Within r²SCAN, a (20-1) slab of Bi7Ta3O18 [C2/m] is found to have an ionization energy of 4.67 eV.
Bi2MgO4 [C2/m] was studied in HSE06, where its computed band gap equals 3.23 eV.
Within G0W0 with spin-orbit coupling, Rb2BaPt2(CN)8 [P4/mmm] is found to have a computed band gap of 3.70 eV.
Within r2SCAN+rVV10, a (111) slab of W2Si [I4/mcm] is found to have a surface energy of 3.11 J/m2.
Hf5Ge3 [I4/mcm] was studied in r²SCAN, where its energy of formation equals -0.68 eV/atom.
wolframite-type scandium tantalate was studied in r²SCAN, where its energy of formation equals -3.48 eV/atom.
tin tungstate [Pnna] was studied in r2SCAN, averaged at 300 K, over all directions, where its mean hole mass equals 2.81 mₑ.
Within r2SCAN+rVV10, InGeS3 [P-31m] is found to have a lattice thermal conductivity along a at 300 K by the Boltzmann equation in r2SCAN of 7.25 W/(m K), a lattice thermal conductivity along b at 300 K by the Boltzmann equation in r2SCAN of 7.25 W/(m K), a lattice thermal conductivity along c at 300 K by the Boltzmann equation in r2SCAN of 1.91 W/(m K), a free path beyond which half of the heat is carried at 300 K by the Boltzmann equation in r2SCAN of 64.1 nm, a share of the heat-carrying phonons' scattering that is by four-phonon collisions at 300 K by the Boltzmann equation in r2SCAN of 6.2 % and a lattice thermal conductivity in r2SCAN with dispersion forces at 300 K in the best direction of 7.2 W/(m K).
Within HSE06, PNF2 [Cmc2_1] is found to have a computed band gap of 7.44 eV.
La3GaO6 [Cmc2_1] was studied in r²SCAN, where its density equals 6.12 g/cm³, its energy above competing phases equals -6 meV/atom and its cohesive energy equals 6.51 eV/atom.
strontium phosphide [I-42d] was studied in r²SCAN, where its energy of formation equals -1.26 eV/atom. Experiment gives Sr3P2 (phase not stated) a formation enthalpy of -152 kcal/mol (298 K).
Within anisotropic Eliashberg theory in r2SCAN, HfTi2Ge [Cmcm] is found to have a superconducting temperature by anisotropic Eliashberg theory in r2SCAN of 0.3 K.
Within r2SCAN, for the best-conducting or the mean polarisation, Mn2B3 [Cmcm] (remark: above a zero of ε1 at 0.89 eV that is too damped to count) is found to have an energy of the lowest plasmon for the best-conducting or the mean polarisation of 23.74 eV.
Within r2SCAN+rVV10, from the optical spectrum, Zr2CuSb3 [P2_1/m] is found to have a plasma energy of the free electrons of 2.24 eV.
TiFe6Al6 [Immm] was studied in r2SCAN, from the optical spectrum, where its plasma energy of the free electrons equals 2.92 eV.
Ag2AlBSe4 [I-4] was studied in perturbation theory (r2SCAN), where its electronic permittivity, as AMSET was given it equals 7.0.